crystal & space group & system & method & remark & result \\
\hline
SnHfSSe$_{3}$ & P3m1 & - & DFT-LDA & - & calculated HOMO-LUMO energy gap ΔE$_{HL}$ 0.163 eV \\
Ga$_{6}$P$_{2}$As$_{3}$Sb & Pmm2 & V$_{As}$[0] (site 2 of 2), supercell size: 24 atoms & optB86b-vdW & - & calculated HOMO-LUMO energy gap ΔE$_{HL}$ 0.000 eV \\
M-carbon (C) & C2/m & Li$_{i}$[0], supercell size: 32 atoms & PBEsol0 & - & calculated HOMO-LUMO energy gap ΔE$_{HL}$ 1.893 eV; total spin moment per cell 1 μ_B; largest single-site spin moment (m$_{max}$) 0.255 μ_B \\
Al$_{4}$Ga$_{4}$As$_{7}$Sb & Cm & V$_{As}$[0] (site 1 of 7), supercell size: 32 atoms & HSE06 hybrid DFT & - & calculated HOMO-LUMO energy gap ΔE$_{HL}$ 0.000 eV \\
baddeleyite-type TiO2 & P21/c & Na substituting for Ti, 1 in 8 & DD-RSH-CAM & - & calculated HOMO-LUMO energy gap ΔE$_{HL}$ 2.502 eV; total spin moment per cell 3 μ_B; largest single-site spin moment (m$_{max}$) 0.801 μ_B \\
Bi2Sn2KRb & No. 156 & Te-for-Bi substitution (site 2 of 2), 1-in-8 replacement & GGA-PBEsol & - & calculated HOMO-LUMO energy gap ΔE$_{HL}$ 0.000 eV \\
ScVO4 & C2/c & In substituting for V, 1 in 4 & GGA-PBEsol & - & calculated HOMO-LUMO energy gap ΔE$_{HL}$ 0.161 eV \\
Sn$_{5}$Se$_{4}$ & P2$_{1}$/c & V$_{Se}$[0] (site 1 of 2), supercell size: 36 atoms & HSE06 hybrid DFT & - & calculated HOMO-LUMO energy gap ΔE$_{HL}$ 0.000 eV \\
Ga$_{7}$As$_{4}$Sb$_{3}$ & P1 & Sn$_{Sb}$ (site 1 of 3), site fraction 1/6 & GGA-PBEsol & - & calculated HOMO-LUMO energy gap ΔE$_{HL}$ 0.000 eV \\
WMoS3Se & Imm2 & neutral W vacancy, 24-atom cell & GGA-PBEsol & - & calculated HOMO-LUMO energy gap ΔE$_{HL}$ 0.000 eV \\
V$_{2}$MgP$_{2}$O$_{10}$ & C2/m & - & HSE06 hybrid DFT & - & calculated HOMO-LUMO energy gap ΔE$_{HL}$ 3.691 eV; largest single-site spin moment (m$_{max}$) 0.782 μ_B \\
ReO3-type WO$_{3}$ & - & Ni$_{W}$, site fraction 1/8 & r2SCAN+rVV10 & doubtful: the moment doesn't fit the electron count, so bands are partly filled on this k-mesh & calculated HOMO-LUMO energy gap ΔE$_{HL}$ 0.000 eV \\
MnLi$_{2}$F$_{5}$ & C2/c & V$_{F}$[0] (next to 3 Li and 1 Mn), supercell size: 32 atoms & DD-r2SCANH & - & calculated HOMO-LUMO energy gap ΔE$_{HL}$ 5.366 eV; total spin moment per cell 1 μ_B; largest single-site spin moment (m$_{max}$) 4.342 μ_B \\
PdGeS & Pca2$_{1}$ & V$_{Ge}$[0], supercell size: 24 atoms & AM05 & - & calculated HOMO-LUMO energy gap ΔE$_{HL}$ 0.000 eV \\
Ga$_{3}$InAs$_{3}$Sb & P3m1 & - & HSE06 hybrid DFT & - & calculated HOMO-LUMO energy gap ΔE$_{HL}$ 0.170 eV \\
monoclinic Ga$_{2}$S$_{3}$ & Cc & Be$_{Ga}$ (site 2 of 2), site fraction 1/12 & DD-r2SCANH & - & calculated HOMO-LUMO energy gap ΔE$_{HL}$ 0.000 eV; largest single-site spin moment (m$_{max}$) 0.195 μ_B \\